First-principles data

amorphous SiO2 with 4.1 OH per nm², band of the symmetric N-C stretch of CH3 bonded to N (mixed with the rock of CH3 bonded to N; one mode per cell) at the reacting site after the step O-H* + SiMe3(NMe2) → O-SiMe2(NMe2)* + CH4, 1.5 nm² cell by DFT-PBEsol (remark: one small patch, and a learned potential made the glass; the product may have lower forms) -> avg. bond length (stretching bonds) 1.473 Å
Si(110) surface with all other sites capped by H, band of the Ge-H stretch of GeH bonded to Ge and two Si (one mode per cell) at the reacting site after the step SiH2Cl2(g) → SiHCl2* + H* (at two bonded surface atoms (bare Ge and bare Ge)), in-plane cell area of 1.3 nm² by r2SCAN+rVV10 (remark: the product may have lower forms) -> avg. bond length (stretching bonds) 1.539 Å, Cartesian spring constant between the bonded atoms along the internuclear axis 15.0 eV/Å²